Calculations on copper(II) aluminate (Fd-3m) with r²SCAN yield a net magnetic moment μ of 0.00 μB per atom.
With r²SCAN, we obtain for GaMg6NaS8 (Fm-3m) an average volume per atom of 17.8 A^3/atom.
Calculations on Pt2CsSb (Pmmn) with r2SCAN+rVV10 yield a formation enthalpy of -0.41 eV atom⁻¹.
Calculations on the (10-3) surface plane of HfMgGe3O9 (P-1) with r²SCAN yield a surface energy per unit area of 1.15 J/m².
With r²SCAN, we obtain for the (210) surface plane of FeSi-type SnRh a surface energy per unit area of 1.19 J/m².
With r2SCAN+U, we obtain for Al2CeLaO6 (R32) (remark: the magnetic order is undecided) a net magnetic moment μ of 0.10 μB per atom.
Calculations on alpha-diiron trioxide (R-3c) with r2SCAN+U+rVV10 yield a largest atomic magnetic moment of 3.88 μ_B, a net magnetization of 0.00 T and an energetic preference for ferromagnetism over the lowest-lying alternative ordering of -259.8 meV per magnetic atom. As measured, it has an ordered moment of 5 μB (α, corundum, for Fe) and a saturation magnetisation of 0.00276 T (hematite (α), weak moment from spin canting).
Calculations on Pd5S (I4/m) with r²SCAN yield a formation enthalpy of -0.12 eV atom⁻¹.
Calculations on NbTi2Cl3 (C2/m) with r2SCAN+D4 yield an average volume per atom of 19.6 A^3/atom.
With r²SCAN, we obtain for Pb(CO3)2 (I-42d) an average volume per atom of 15.7 A^3/atom.
Calculations on Si9O4N6 (Cm) with r²SCAN yield a net magnetic moment μ of 0.00 μB per atom.
With r²SCAN, we obtain for Ag3SbO4 (P2/c) a formation enthalpy of -0.77 eV atom⁻¹.
With r2SCANh, we obtain for Be8Ge8BiP15 (P1) a calculated band-gap energy of 1.33 eV.
Calculations on CuSe2O7 (C2/c) with r2SCAN+U+rVV10 yield a calculated density of 4.01 g cm⁻³ and an energy above the convex hull of competing phases of 47 meV per atom.
With r²SCAN, we obtain for NbHf2LaN4 (P21/m) a G of 136 GPa and a Young's modulus of 339 GPa.
With r²SCAN, we obtain for indium orthophosphate (P3121) a calculated density of 4.19 g cm⁻³, an energy above the convex hull of competing phases of 95 meV per atom and a cohesive energy of 5.02 eV atom⁻¹. In experiments on InPO4 (Cmcm), the density is 4.9 g/cm³.